| crystal | space group | case | theory | remark | result |
|---|---|---|---|---|---|
| Hf2MoPt | Fm-3m | - | DFT-PBEsol | - | resistivity ρ at 300 K 11.0 μΩ cm |
| monoclinic AlNbO4 | P2/c, no. 13 | -2% isotropic strain within the (100) plane | DFT-PBEsol | - | energy relative to the unstrained structure 6.609 meV per atom; average in-plane stress (tensile positive) -5.074 GPa |
| tetragonal CsAgMgTe2 | I-4m2, no. 119 | uniaxially strained by +3% along [100] | hybrid DFT (HSE06) | - | calculated minimum direct energy gap 2.373 eV |
| GaAlSe3 | R32 | - | DFT (LDA) | - | average volume per atom 20.3 Å³/atom |
| monoclinic Cd4S3Se | Cm, no. 8 | - | HISS | - | calculated E_gap 2.30 eV |
| hexagonal Gd2O3 | P-3m1, no. 164 | -1.2% isotropic strain within the (10-10) plane | hybrid DFT (HSE06) | - | lowest q = 0 optical phonon frequency ν_opt (minus sign if imaginary) 105.6 cm⁻¹ |
| orthorhombic W3VSe4Te4 | Pmm2, no. 25 | - | rVV10 | without LO-TO splitting | top zone-centre optical mode 292 cm⁻¹ |
| AgHg2GaTe4 | I-42m | - | optB88-vdW | - | calculated E_gap 0.00 eV |